Computed values

Compound & Symmetry & System & Theory & Result \\
\hline
3R-TaSe2 & R3m & Bi substituting for Ta, 6.25% Bi & r²SCAN+D3(BJ) & lattice parameter a 3.482 Å; c-axis lattice parameter 19.35 Å; mean distance between the dopant and its 6 nearest neighbours 2.846 Å; relative change in mean atomic volume 2.263 % \\
CsKCd$_2$P$_2$ & P$\bar{3}$m1, trigonal & (11$\bar{2}$0)-oriented surface, 6.6 Å thick & HSE06 & ionization potential (IP) 4.04 eV \\